Compound & Space group & System & Functional & Formation energy from the elements [eV atom⁻¹] \\
\hline
Be₂Ti & P6/mmm & - & DFT-HSE06 & -0.18 \\
Y₄NiCu₃ & P4/mmm & - & optB86b-vdW & -0.30 \\
Cu₂HgTiS₄ & I4̄2m & - & DFT-PBEsol & -0.62 \\
ScTi & P6̄m2 & 3 + 3 superlattice & SevenNet-l3i5 (machine-learned potential) & 0.03 \\